| crystal | space group | functional | remark | result |
|---|---|---|---|---|
| Ag2Sr4C6Se5 | R32 | r2SCAN+rVV10 | - | bulk modulus 68 GPa |
| Mg4BaSiAs2 | P4/mmm | r2SCAN+rVV10 | - | formation energy from the elements -0.77 eV/atom |
| BaFeON | Cmce | DFT-r2SCAN | - | calculated smallest direct gap 1.66 eV |
| TiNa3CsS4 | P-43m | an optimally tuned hybrid with spin-orbit coupling | - | calculated bandgap 5.29 eV |
| PuRb2Cl6 | P6_3mc | r2SCAN+rVV10 | - | formation energy from the elements -2.29 eV/atom |
| Zr8H9 | F-43m | a learned potential, harmonic, on a structure that the potential relaxed and DFT didn't | - | lowest zone-center optical phonon frequency (MLIP, imaginary shown as negative) 77 cm^-1; maximum phonon frequency at Γ from a machine-learned interatomic potential (no NAC) 1309 cm^-1; lowest vibrational wavenumber among modes that double the unit cell (machine-learned force field, negative when imaginary) 60 cm^-1; wavenumber of the largest imaginary mode from a machine-learned force field (written as negative, 0 if absent) 0 cm^-1; phonon ω_max (MLIP) 1315 cm^-1; average phonon frequency from a machine-learning interatomic potential 688 cm^-1 |
| V3LiO6 | Pnnm | DFT-r2SCAN | - | volume 9.2 Å³/atom |
| MnHgF6 | R-3 | r2SCAN+rVV10 | - | volume 12.7 Å³/atom |
| Pd3YB2 | P6/mmm | DFT-PBE | - | volume 14.0 Å³/atom |
| Rb2LiCrI6 | P-3m1 | DFT-r2SCAN | - | ρ 4.17 g cm⁻³; formation energy with respect to competing phases 9 meV per atom; cohesive energy 2.63 eV/atom |
| ReAlBeO6 | P2_1 | r2SCAN+rVV10 | - | bulk modulus 37 GPa |
| WTa2B5 | Amm2 | DFT-PBE | - | formation energy from the elements -0.58 eV/atom |
| TiPrNaO4 | Pmc2_1 | DFT-HSE06 | 4f levels left out | calculated bandgap 4.31 eV |
| NiMnF6 | Fm-3m | r2SCAN+U | - | calculated bandgap 2.20 eV |
| CoYSi3 | I4mm | DFT-PBEsol | - | formation energy from the elements -0.77 eV/atom |
| LiNa5 | P-6m2 | DFT-r2SCAN | - | volume 34.9 Å³/atom |